Simulation summary

formula & symmetry & system & method & remark & result \\
\hline
IrPt4Ni5 & P4/mmm & (110) surface, 7.6 Å film & PBEsol & - & density of states within about 0.2 eV of the Fermi level 1.710 states/eV per atom; spin polarisation near the Fermi level -27.89 %; largest spin moment on one atom 0.750 μB \\
IrO$_6$Ru$_2$ & - & (0001) surface slab, film thickness ~8 Å, {111}-oriented with respect to the parent cubic axes & PBEsol & - & density of states within about 0.2 eV of the Fermi level 0.386 states/eV per atom \\
Si2C & I-4m2 & - & PBEsol & - & density of states within about 0.2 eV of the Fermi level 0.219 states/eV per atom \\
B11 TiAg & P4/nmm & - & r2SCAN & doubtful & density of states within about 0.2 eV of the Fermi level 0.497 states/eV per atom; mean Fermi velocity 2.739 10⁵ m/s \\
GeNi$_3$Te$_2$ & P6$_3$/mmc & 2D sheet, 2-layer & LDA & - & density of states within about 0.2 eV of the Fermi level 0.585 states/eV per atom \\
Ca$_2$Cu$_4$GeSi & P$\bar{3}$m1 & - & r2SCAN & - & density of states within about 0.2 eV of the Fermi level 0.327 states/eV per atom \\
WReS3Se & Cm & 2D sheet, 2-layer slab & r2SCAN & - & density of states within about 0.2 eV of the Fermi level 0.465 states/eV per atom \\
La$_4$OSn$_2$(1 0 0) surface & I4/mmm & 4.8-Å-thick slab & HSE12s & - & density of states within about 0.2 eV of the Fermi level 1.022 states/eV per atom \\
In$_2$Rh(1 1 1) surface & Fm$\bar{3}$m & 10.9-Å-thick slab & PBEsol & - & density of states within about 0.2 eV of the Fermi level 0.568 states/eV per atom \\
In$_2$PdZr(0 0 1) surface & Cmcm & 13.9-Å-thick slab & optB88-vdW & - & density of states within about 0.2 eV of the Fermi level 0.625 states/eV per atom \\
Ru2ZnAl3 & P4/mmm & (101) surface, 11.7 Å film & r2SCAN+SOC & - & density of states within about 0.2 eV of the Fermi level 0.277 states/eV per atom \\
Ni2Ga2Al & P-3m1 & (11-20) surface, 4.0 Å film & PBEsol & - & density of states within about 0.2 eV of the Fermi level 0.679 states/eV per atom \\
Bi$_2$Ni$_3$Te$_2$ & - & (001) surface slab, roughly 12 angstroms thick, using the ordered phase's crystallographic axes & r2SCAN & - & density of states within about 0.2 eV of the Fermi level 0.585 states/eV per atom \\
NbNiSi$_2$(1 0 0) surface & P4/nmm & 5.3-Å-thick slab & HSE06 & - & density of states within about 0.2 eV of the Fermi level 0.427 states/eV per atom; spin polarisation near the Fermi level 21.81 %; largest spin moment on one atom 0.623 μB \\
Mo$_2$TaTi(1 1 0) surface & P4mm & 4.4-Å-thick slab & HSE06 & - & density of states within about 0.2 eV of the Fermi level 1.035 states/eV per atom \\
MoNbW & - & (110) surface slab, thickness ≈ 8 Å, indexed as {10-10} in the underlying hexagonal cell & PBEsol & - & density of states within about 0.2 eV of the Fermi level 0.906 states/eV per atom \\